Calculated properties

Crystal & Space group & System & Theory & Result & experimental value \\
\hline
HfZrSnS6 & R3 & on the lattice of HfTiSnS6 & r2SCAN+D3(BJ) & lowest q = 0 optical phonon frequency ν$_{opt}$ (minus sign if imaginary) 51.16 cm-1 & - \\
F$_2$IK & P6$_3$/mmc, #194 & -1.5% biaxial strain in the (10-10) plane & LDA+SOC & lowest q = 0 optical phonon frequency ν$_{opt}$ (minus sign if imaginary) -42.82 cm-1 & - \\
CaCd$_2$S$_4$Zn & R3m, #160 & on the lattice of CaCd2ZnSe4 & DFT (r2SCAN) & lowest q = 0 optical phonon frequency ν$_{opt}$ (minus sign if imaginary) 35.33 cm-1 & - \\
K2Li2HfSe4 & C2/m & - & DFT-PBEsol & lowest q = 0 optical phonon frequency ν$_{opt}$ (minus sign if imaginary) 55.09 cm-1 & - \\
AuCuZr$_2$ & Cmmm, #65 & - & PET-OMat-S (machine-learned potential) & lowest q = 0 optical phonon frequency ν$_{opt}$ (minus sign if imaginary) 54.57 cm-1 & - \\
anatase O$_2$Ti & I4$_1$/amd, #141 & - & r2SCAN+D3(BJ) & lowest q = 0 optical phonon frequency ν$_{opt}$ (minus sign if imaginary) 143.4 cm-1; mean electronic dielectric constant ε$_∞$ 6.007; n$_{avg}$ (long-wavelength limit, mean over directions) 2.451; optical birefringence (extraordinary minus ordinary) -0.093 & electronic permittivity 6.25 (anatase, single crystal, from square of refractive index), refractive index 2.55 (anatase, visible), size of the birefringence 0.0732 (anatase, at 589 nm, 298 K) \\
CrSi2-type Ge$_2$Ta & - & +0.75% shear strain between [0001] and [1-100] & DFT-PBEsol & lowest q = 0 optical phonon frequency ν$_{opt}$ (minus sign if imaginary) 71.44 cm-1 & - \\
fct CoPt & - & -2.4% uniaxial strain along [110] & MEAM (force field) & lowest q = 0 optical phonon frequency ν$_{opt}$ (minus sign if imaginary) 166.3 cm-1 & - \\